Simulation summary

* AuInSn (space group R-3m), (0001)-oriented surface, 22.9 Å film: PBEsol surface energy 0.50 J/m2
* C4Si3Ta (space group P3m1), (11-20)-oriented surface, 7.8 Å film: r2SCAN (remark: doubtful: it includes the strain energy of another functional's geometry) surface energy 2.35 J/m2
* Ge4S3Se5 (space group C2), (100)-oriented surface, 10.2 Å film: PBEsol (remark: doubtful: it includes the strain energy of another functional's geometry) surface energy 0.32 J/m2
* GaAlAs2 (space group P3m1), (11-20) surface, 10.1 Å film: PBE surface energy 0.56 J/m2
* B2NP (space group R3m), (11-20)-oriented surface, 8.6 Å film: r2SCAN surface energy 0.46 J/m2
* C11b AlCr2 (space group I4/mmm), (100)-oriented surface, 7.3 Å film: PET-OMat-S (machine-learned potential) surface energy 2.63 J/m2
* HfSi4Ti (space group Amm2), (010)-oriented surface, 7.2 Å film: SevenNet-l3i5 (machine-learned potential) surface energy 2.00 J/m2
* AuSb2 (space group Pa-3), (001) surface, 10.0 Å film: r2SCAN+rVV10 (remark: doubtful: it includes the strain energy of another functional's geometry) surface energy 0.55 J/m2
* FeB-type zirconium monosilicide, (100)-oriented surface, 7.0 Å film: PET-OMAD-S (machine-learned potential) surface energy 2.39 J/m2
* hcp aluminum (space group P63/mmc), (0001)-oriented surface, 11.7 Å film: PBE (remark: doubtful: it includes the strain energy of another functional's geometry) surface energy 0.82 J/m2 [measured: Al (Fm-3m): mean surface energy = 1.08 J/m² (solid at melting point)]
* AsBeLi (space group P4/nmm), (001)-oriented surface, 18.2 Å film: PBEsol+D3(BJ) surface energy 0.75 J/m2
* CaP2Zn2 (space group P-3m1), (11-20)-oriented surface, 6.0 Å film: WC (remark: doubtful: it includes the strain energy of another functional's geometry) surface energy 0.91 J/m2
* AlIn2NSb2 (space group P3m1), (11-20)-oriented surface, 6.2 Å film: PBEsol surface energy 0.33 J/m2
* AlInN6Sc4 (space group Cmmm), (010)-oriented surface, 6.7 Å film: LDA (VWN) (remark: doubtful: it includes the strain energy of another functional's geometry) surface energy 1.33 J/m2
* MoN2W (space group I4mm), (110)-oriented surface, 6.0 Å film: PET-OMat-S (machine-learned potential) surface energy 1.77 J/m2
* PdPtSi2 (space group Pmc21), (010)-oriented surface, 6.0 Å film: PBEsol surface energy 2.19 J/m2